Computed values

1. LiZn(CO₃)(OH) (Pmn2₁, #31), (100) slab, terminated by LiZn(CO3)(OH) over LiZn(CO3)(OH), from the bulk band edges: DFT-r2SCAN valence band maximum below the vacuum level 6.81 eV
2. La6Sn3O2 (I4/mmm), (101) surface, ending in La over O: DFT-r2SCAN outward displacement of the outermost La atoms relative to the slab centre -0.06 Å
3. CuGaTeS (Cc, #9), Te vacancy defect, growth conditions giving the lowest defect formation energy: r2SCAN with HSE06 band edges (remark: further charges may be stable) defect formation energy E^f for a mid-gap Fermi level 1.81 eV
4. ordered Mg₀.₂₅Cd₀.₇₅Te (102) (I-42m, #121), terminated by MgCd₃Te₄ over MgCd₃Te₄: r2SCAN+rVV10 outward displacement of the outermost Te atoms relative to the slab centre 0.23 Å, outward displacement of the outermost Cd atoms relative to the slab centre -0.59 Å, outward displacement of the outermost Mg atoms relative to the slab centre -0.55 Å
5. IGZO (InGaZnO₄) (P2/m, #10), complex formed by Li replacing Zn and a Zn vacancy defect, chemically ordered alloy: DFT-HSE06 metastable charge-state transition level (-/2-) referenced to the VBM 1.35 eV, metastable charge-state transition level (-/2-) under the CBM 1.63 eV
6. CaMn₃Cl₈ (R-3m, #166): r2SCAN+U+rVV10 computed monolayer band gap 4.15 eV, computed smallest vertical gap between same-spin bands of the free-standing layer 4.95 eV
7. rock-salt SrO (Fm-3m), (210) surface, ending in SrO over SrO, from the bulk band edges: DFT-HSE06 valence band maximum below the vacuum level 4.59 eV
8. Zr5In2C3 (R-3m), (10-11) surface, ending in Zr over C, In, Zr and Zr: DFT-r2SCAN vacuum work function 3.23 eV